compound; system; functional; remark; result
m-ZrO2; substitutional tantalum impurity at the zirconium site complexed with a substitutional gallium impurity at the zirconium site (TaZr–GaZr), in the q = 0 charge state; r2SCAN; such values missed their lab check; "ΔEB(O 1s) w.r.t. perfect bulk (initial-state approx., 1 atom, 1.0 Å from defect center) 0.22 eV; ΔEB(O 1s) w.r.t. perfect bulk (initial-state approx., 1 atom, 1.6 Å from defect center) -0.18 eV; initial-state ΔEB(O 1s), defective minus perfect crystal, for a single atom 2.5 Å from the defect centre (lower signed value of 2 site types there) -0.07 eV; O 1s BE shift vs. defect-free bulk in the initial-state approximation (single atom 2.5 Å from the defect centre, higher-valued of 2 environments at this distance) 0.47 eV; ΔEB(O 1s) w.r.t. perfect bulk (initial-state approx., 1 atom, 2.7 Å from defect center) -0.20 eV; ΔEB(O 1s) w.r.t. perfect bulk (initial-state approx., 1 atom, 2.9 Å from defect center) -0.02 eV"
an N vacancy with added 2 H near the interface of Si3N4 on the polar faces of Al0.25Ga0.75N; 1.4 Å into the Al0.25Ga0.75N from interface 1, the metal face, (0001), of Al0.25Ga0.75N against Si3N4; r2SCAN; "one site in one model; a metastable level in HSE06; the passivant doesn't stay bonded at the defect; its depth differs with its charge; the same calculation in HSE06 missed its lab check"; "(+3/+2) charge transition level above the VBM of Al0.25Ga0.75N 1.73 eV; (+2/+1) charge transition level above the VBM of Al0.25Ga0.75N 1.37 eV"
a shorted capacitor of polar (Pca21) Hf0.5Zr0.5O2 (001) between O-ended IrO2(100) electrodes; 8 cation planes thick, ordered alloy, rutile IrO2 strained to fit the film, abrupt single-domain model, polarization counted from cubic fluorite, with 1/2 O added and 1/2 H added for each outermost cation at its top interface, polarized away from the top interface, at the interface that the polarization points away from; r²SCAN+rVV10; "not checked against measurements; the film reconstructed here"; "Zr(film)–Ir(electrode) contacts per unit interface area 5.0 per nm²; d_min(Zr_film–Ir_electrode) 3.22 Å; average Zr(film)–Ir(electrode) bond length 3.47 Å"
reaction Al(acac)(CH3)* → Al(CH3)* + acac* on Al/Cu-terminated θ-CuAl2(101); acac: acetylacetonate; RPBE//rev-vdW-DF2; "a much lower path may exist; DFT didn't follow the whole path"; activation energy from the adsorbed reactant 0.96 eV